DFT results

formula; case; theory; remark; result
amorphous In-Ga oxide (In:Ga = 2:1); "In atom (neighbours O at 2.09, 2.15, 2.16, 2.23 and 2.27 Å; nearest metal Ga at 3.12 Å; 3.55 Å from the defect) at an O vacancy (charge +2; the missing O was bonded to 2 In and 1 Ga; nearest metals Ga at 2.0 Å, In at 2.2 Å, In at 2.6 Å, In at 3.0 Å and Ga at 3.4 Å)"; HSE06 ΔSCF on r2SCAN geometries; "not checked against measurements; a learned potential made the glass; without the cell's charged background, about 0.2 eV higher per unit of positive charge"; core-level In 3d binding-energy shift (relative to its element's mean in the defect-free film) 0.19 eV
bond-breaking step that turns adsorbed CH3C(CH2)CH3 into adsorbed CH3C(CH2)CH2 plus hydrogen adatom on Al/Ru-terminated RuAl(110); -; optB88-vdW//rev-vdW-DF2; not checked against measurements; reaction energy (each species adsorbed separately) -0.37 eV